- reaction of aqueous OH⁻ with Si(OSiH₃)₃-H (a cluster model of the native oxide on silicon) that breaks the Si-H bond, plus 3 explicit H2O, etchant conc. 1 M, proceeding associatively: PBE0-D3(BJ)/SMD//B3LYP-D4 (remark: this method missed its lab check; the change with temperature is unreliable) log10(k_Eyring/s⁻¹) per bond at 80 °C with 1 mol/L etchant 4.0
- aqueous Si-Ge scission with HF as the etching species (SiH(OH)₂-GeH₃ cluster for SiGe), plus 3 explicit H2O, etchant conc. 1 M, proceeding associatively: PBE0-D3(BJ)/SMD//B3LYP-D4 (remark: this method missed its lab check; the change with temperature is unreliable; ωB97M-V's barriers for Ge and SiGe are far above those from measured etch rates) log10(k_Eyring/s⁻¹) per bond at 80 °C with 1 mol/L etchant 3.1
- aqueous Si(OH)₂F-F + H2O reaction (Si–F cleavage assisted by HF), plus 3 explicit H2O, etchant conc. 1 M, proceeding associatively: r2SCAN-D4/SMD//B3LYP-D4 (remark: this method missed its lab check; the change with temperature is unreliable) log10(k_Eyring/s⁻¹) per bond at 80 °C with 1 mol/L etchant 4.3
- breaking of the Si-N bond by H₂PO₄⁻(aq) in SiN_x modeled as the cluster Si(NHSiH₃)₃-NH₂, plus 3 explicit H2O, etchant conc. 1 M, proceeding associatively: ωB97M-V/C-PCM//B3LYP-D4 (remark: this method missed its lab check; the change with temperature is unreliable; ωB97M-V's Si-N barriers are far below those from measured etch rates) log10(k_Eyring/s⁻¹) per bond at 80 °C with 1 mol/L etchant 4.7, log10(k_Eyring/s⁻¹) per bond at 160 °C with 1 mol/L etchant 4.3
- the aqueous cleavage of the Si-O bond of SiF3-OSi(NH2)3 (a cluster model of silicon oxynitride) by HF2⁻, 3 further explicit waters, etchant at 1 mol/L, associative path: PBE0-D3(BJ)/SMD//B3LYP-D4 (remark: this method missed its lab check; the change with temperature is unreliable) log10(k_Eyring/s⁻¹) per bond at 80 °C with 1 mol/L etchant 5.1
- the aqueous cleavage of the Si-N bond of SiF3-NHSiH3 (a cluster model of silicon nitride) by F⁻ with NH4⁺, 3 further explicit waters, etchant at 1 mol/L, its parts already together, associative path: r2SCAN-D4/SMD//B3LYP-D4 (remark: this method missed its lab check; the change with temperature is unreliable; ωB97M-V's Si-N barriers are far below those from measured etch rates) log10 of the per-bond transition state theory rate in s⁻¹ at 80 °C with 1 M preformed etchant complex 7.1
- Si-C bond breaking in the Si(OH)₂F-CH₂SiH₃ model cluster for SiC or SiCO (etchant: HF, solvent: water), 3 extra explicit H2O, [etchant] = 1 M, direct route, no adduct: ωB97M-V/C-PCM//B3LYP-D4 (remark: this method missed its lab check; the change with temperature is unreliable) log10(k_Eyring/s⁻¹) per bond at 80 °C with 1 mol/L etchant -12.7
- the aqueous cleavage of the In-O bond of [In(OH)3-OSi(OH)3]⁻ (a cluster model of a silicate of In) by HF2⁻, 3 further explicit waters, etchant at 1 mol/L, a path on which the metal first binds the new group: ωB97M-V/C-PCM//B3LYP-D4 (remark: this method missed its lab check; the change with temperature is unreliable; continuum solvation is poor at so high a charge; the metal has fewer neighbors than in many solids, so may react far more easily than its film; the metal may hold too few waters; ωB97M-V's barriers on metals are below measured ones; forms with a further bridge, which can be much lower, were left out) log10(k_Eyring/s⁻¹) per bond at 80 °C with 1 mol/L etchant 9.3
- aqueous-phase Ge–Si bond scission in the SiGe cluster model GeH₂(SiH₃)-SiH₃ by HF in the presence of HCl, 1 M pre-complexed etchant, +3 explicit H2O, direct reaction, no adduct formed: ωB97M-V/C-PCM//B3LYP-D4 (remark: this method missed its lab check; the change with temperature is unreliable; ωB97M-V's barriers for Ge and SiGe are far above those from measured etch rates) log10 of the per-bond transition state theory rate in s⁻¹ at 80 °C with 1 M preformed etchant complex -13.7
- the aqueous cleavage of the Si-C bond of Si(OH)3-CH=CH2 (a cluster model of a low-k film, as made or after a plasma) by water, 3 further explicit waters, in pure water, direct path with no adduct: ωB97M-V/C-PCM//B3LYP-D4 (remark: this method missed its lab check; the change with temperature is unreliable; a lower path may exist) lg(k/s⁻¹) per bond from Eyring theory in pure H2O at 80 °C -14.1, lg(k/s⁻¹) per bond from Eyring theory in pure H2O at 160 °C -10.8
- the aqueous cleavage of the Si-N bond of SiF-NH at a corner of the cage Si4(NH)6, whose other corners bear H (a cluster model of silicon nitride) by HF2⁻, 3 further explicit waters, etchant at 1 mol/L, associative path: LC-ωPBE-D3(BJ)/SMD//B3LYP-D4 (remark: this method missed its lab check; the change with temperature is unreliable; ωB97M-V's Si-N barriers are far below those from measured etch rates) log10(k_Eyring/s⁻¹) per bond at 80 °C with 1 mol/L etchant 6.2
- H₃PO₄-promoted hydrolytic cleavage of the Si–O bond of Si(NH₂)(OH)₂-OSiH₃ (a cluster representing silicon oxynitride) in water, plus 3 explicit H2O, etchant conc. 1 M, proceeding associatively: PBE0-D3(BJ)/SMD//B3LYP-D4 (remark: this method missed its lab check; the change with temperature is unreliable; probably overstates the barrier, as another protonated group would leave first) log10(k_Eyring/s⁻¹) per bond at 80 °C with 1 mol/L etchant 4.1, log10(k_Eyring/s⁻¹) per bond at 160 °C with 1 mol/L etchant 4.9
- aqueous Ge–Si cleavage reaction between HF₂⁻ and Ge(OSiH₃)₃-SiH₃ (a molecular model of SiGe with a native oxide overlayer), plus 3 explicit H2O, etchant conc. 1 M, proceeding associatively: PBE0-D3(BJ)/SMD//B3LYP-D4 (remark: this method missed its lab check; the change with temperature is unreliable; B3LYP-D4 and ωB97M-V disagree, so the saddle may be misplaced; ωB97M-V's barriers for Ge and SiGe are far above those from measured etch rates) log10(k_Eyring/s⁻¹) per bond at 80 °C with 1 mol/L etchant -14.2
- Ge–H bond-breaking reaction of Ge(SiH₃)(OH)₂–H, a cluster model for SiGe, with OH⁻(aq), plus 3 explicit H2O, etchant conc. 1 M, proceeding associatively: LC-ωPBE-D3(BJ)/SMD//B3LYP-D4 (remark: this method missed its lab check; the change with temperature is unreliable; ωB97M-V's barriers for Ge and SiGe are far above those from measured etch rates) log10(k_Eyring/s⁻¹) per bond at 80 °C with 1 mol/L etchant -3.0
- the aqueous cleavage of the Ta-O bond of TaO(OH)2-OTaO(OH)2 (a cluster model of Ta2O5) by Cl⁻, 3 further explicit waters, etchant at 1 mol/L, a path on which the metal first binds the new group: LC-ωPBE-D3(BJ)/SMD//B3LYP-D4 (remark: this method missed its lab check; the change with temperature is unreliable; the metal has fewer neighbors than in many solids, so may react far more easily than its film; the metal may hold too few waters; ωB97M-V's barriers on metals are below measured ones; forms with a further bridge, which can be much lower, were left out) log10(k_Eyring/s⁻¹) per bond at 80 °C with 1 mol/L etchant 3.3
- aqueous oxidation of the Si-H bond of Si(OH)-H on an edge of a ten-atom cage cut from silicon and capped with H, as on a (100) face (a cluster model of silicon) by HO2⁻, 3 extra explicit H2O, [etchant] = 1 M, multistep oxidation pathway: PBE0-D3(BJ)/SMD//B3LYP-D4 (remark: this method missed its lab check; the change with temperature is unreliable) log10(k_Eyring/s⁻¹) per bond at 80 °C with 1 mol/L etchant 5.2
- wet-etch reaction in which aqueous HF₂⁻ cleaves the Si-O bond of SiF₃-OPO(OH)₂ (a molecular model of phosphosilicate glass), plus 3 explicit H2O, etchant conc. 1 M, proceeding associatively: PBE0-D3(BJ)/SMD//B3LYP-D4 (remark: this method missed its lab check; the change with temperature is unreliable) log10(k_Eyring/s⁻¹) per bond at 80 °C with 1 mol/L etchant 8.3
- reaction in which H₂O₂ oxidizes the Si–Ge bond of Si(OSiH₃)₂(GeH₃)-GeH₃, a molecular model of SiGe underneath its native oxide, in water, 3 extra explicit H2O, [etchant] = 1 M, multistep oxidation pathway: LC-ωPBE-D3(BJ)/SMD//B3LYP-D4 (remark: this method missed its lab check; the change with temperature is unreliable; ωB97M-V's barriers for Ge and SiGe are far above those from measured etch rates) log10(k_Eyring/s⁻¹) per bond at 80 °C with 1 mol/L etchant -6.7
- aqueous-phase Si–C bond cleavage by H2O in Si(OH)₃-CH₂CH₂SiH₃ (SiC or SiCO cluster model), direct reaction in pure water with 3 more waters included explicitly, no intermediate adduct: ωB97M-V/C-PCM//B3LYP-D4 (remark: this method missed its lab check; the change with temperature is unreliable) lg(k/s⁻¹) per bond from Eyring theory in pure H2O at 80 °C -19.3, lg(k/s⁻¹) per bond from Eyring theory in pure H2O at 160 °C -15.1
- F⁻-assisted reaction Si(OH)₃-OSi(OH)₃ + H2O (aq, Si-O cleavage, SiO₂ cluster model), plus 3 explicit H2O, etchant conc. 1 M, proceeding associatively: ωB97M-V/C-PCM//B3LYP-D4 (remark: this method missed its lab check; the change with temperature is unreliable) log10(k_Eyring/s⁻¹) per bond at 80 °C with 1 mol/L etchant 2.8
- Ge–Si bond oxidation by peracetic acid (PAA) in water for the Ge(OSiH₃)₃-SiH₃ cluster model of SiGe beneath its native oxide, 3 extra explicit H2O, [etchant] = 1 M, multistep oxidation pathway: ωB97M-V/C-PCM//B3LYP-D4 (remark: this method missed its lab check; the change with temperature is unreliable; ωB97M-V's barriers for Ge and SiGe are far above those from measured etch rates) log10(k_Eyring/s⁻¹) per bond at 80 °C with 1 mol/L etchant 2.5
- the aqueous oxidation of the Si-H bond of Si(GeH3)2(SiH3)-H (a cluster model of SiGe) by peracetic acid, 3 further explicit waters, etchant at 1 mol/L, one-step oxidation: r2SCAN-D4/SMD//B3LYP-D4 (remark: this method missed its lab check; the change with temperature is unreliable; B3LYP-D4 and ωB97M-V disagree, so the saddle may be misplaced) log10(k_Eyring/s⁻¹) per bond at 80 °C with 1 mol/L etchant 0.5
- aqueous-phase H₂O₂ oxidation of the Si(SiH₃)(OH)₂-SiH₃ cluster model of Si at its Si-Si bond, 3 extra explicit H2O, [etchant] = 1 M, multistep oxidation pathway: LC-ωPBE-D3(BJ)/SMD//B3LYP-D4 (remark: this method missed its lab check; the change with temperature is unreliable) log10(k_Eyring/s⁻¹) per bond at 80 °C with 1 mol/L etchant -4.4
- reaction of Si(NH₂)₃-NHSi(OH)₃ (SiN cluster model) with liquid water to break the Si-N bond, extra explicit H2O: 3, medium: pure water, mechanism: associative: PBE0-D3(BJ)/SMD//B3LYP-D4 (remark: this method missed its lab check; the change with temperature is unreliable; probably overstates the barrier, as another protonated group would leave first; ωB97M-V's Si-N barriers are far below those from measured etch rates) lg(k/s⁻¹) per bond from Eyring theory in pure H2O at 80 °C 4.7, lg(k/s⁻¹) per bond from Eyring theory in pure H2O at 160 °C 4.7
- aqueous Al-O scission with HBr as the etching species (Al(OH)₂(H₂O)-OAl(OH)₂(H₂O) cluster for Al₂O₃), 1 M pre-complexed etchant, +3 explicit H2O, direct reaction, no adduct formed: ωB97M-V/C-PCM//B3LYP-D4 (remark: this method missed its lab check; the change with temperature is unreliable; the metal has fewer neighbors than in many solids, so may react far more easily than its film; the metal may hold too few waters; ωB97M-V's barriers on metals are below measured ones; forms with a further bridge, which can be much lower, were left out) log10 of the per-bond transition state theory rate in s⁻¹ at 80 °C with 1 M preformed etchant complex 5.3
- breaking of the Ge-Si bond in a cluster model of SiGe, GeH₂(OH)-SiH₃, on reaction with F⁻ in the aqueous phase, plus 3 explicit H2O, etchant conc. 1 M, proceeding associatively: LC-ωPBE-D3(BJ)/SMD//B3LYP-D4 (remark: this method missed its lab check; the change with temperature is unreliable; ωB97M-V's barriers for Ge and SiGe are far above those from measured etch rates) log10(k_Eyring/s⁻¹) per bond at 80 °C with 1 mol/L etchant -11.5
- the aqueous oxidation of the Ge-Ge bond of GeH2(GeH3)-GeH3 (a cluster model of germanium) by peracetic acid with HF, 3 further explicit waters, etchant at 1 mol/L, its parts already together, one-step oxidation: ωB97M-V/C-PCM//B3LYP-D4 (remark: this method missed its lab check; the change with temperature is unreliable; B3LYP-D4 and ωB97M-V disagree, so the saddle may be misplaced; probably too high, as this functional overestimates saddles with a long O-O bond; ωB97M-V's barriers for Ge and SiGe are far above those from measured etch rates) log10 of the per-bond transition state theory rate in s⁻¹ at 80 °C with 1 M preformed etchant complex -12.8
- aqueous cleavage of the Si-O bond of Si(CH3)3-OSi(OH)3 (a cluster model of a silylated oxide or low-k film) by OH⁻ with N(CH3)4⁺, with 3 extra water molecules treated explicitly, 1 mol L⁻¹ preassembled etchant, via an associative pathway: PBE0-D3(BJ)/SMD//B3LYP-D4 (remark: this method missed its lab check; the change with temperature is unreliable) log10 of the per-bond transition state theory rate in s⁻¹ at 80 °C with 1 M preformed etchant complex -0.7
- In(OH)₂(H₂O)–PH₂ + H2O (aqueous In–P cleavage, InP cluster model), neat H₂O, hydrolytic route, 3 added explicit H₂O: DLPNO-CCSD(T)/CBS//B3LYP-D4 plus ωB97M-V/SMD solvation (remark: this method missed its lab check; the change with temperature is unreliable; rough, as its top isn't a saddle; the metal has fewer neighbors than in many solids, so may react far more easily than its film; the metal may hold too few waters; ωB97M-V's barriers on metals are below measured ones) lg(k/s⁻¹) per bond from Eyring theory in pure H2O at 80 °C -3.1, lg(k/s⁻¹) per bond from Eyring theory in pure H2O at 160 °C -1.6
- F⁻-induced Si–N bond scission in Si(OH)₃-NH₂ (a cluster representing silicon nitride) in water, 1 further explicit water, etchant at 1 mol/L, associative path: DLPNO-CCSD(T)/CBS//B3LYP-D4 plus ωB97M-V/SMD solvation (remark: this method missed its lab check; the change with temperature is unreliable; with so few waters the separated reactants lie too high, so the etchant seems too reactive; ωB97M-V's Si-N barriers are far below those from measured etch rates) log10(k_Eyring/s⁻¹) per bond at 80 °C with 1 mol/L etchant 9.3
- combined attack of HF and H₃O⁺ on a Si(NH₂)₃-NHSi(CH₃)₃ cluster representing SiCN with Si–N bond rupture in aqueous medium, with 3 extra water molecules treated explicitly, 1 mol L⁻¹ preassembled etchant, via an associative pathway: r2SCAN-D4/SMD//B3LYP-D4 (remark: this method missed its lab check; the change with temperature is unreliable; probably overstates the barrier, as another protonated group would leave first; ωB97M-V's Si-N barriers are far below those from measured etch rates) log10 of the per-bond transition state theory rate in s⁻¹ at 80 °C with 1 M preformed etchant complex 5.1
- aqueous cleavage of the Si-O bond of Si(CH3)3-OSi(OH)3 (a cluster model of a silylated oxide or low-k film) by HF with acetic acid, with 3 extra water molecules treated explicitly, 1 mol L⁻¹ preassembled etchant, via an associative pathway: PBE0-D3(BJ)/SMD//B3LYP-D4 (remark: this method missed its lab check; the change with temperature is unreliable) log10 of the per-bond transition state theory rate in s⁻¹ at 80 °C with 1 M preformed etchant complex -2.7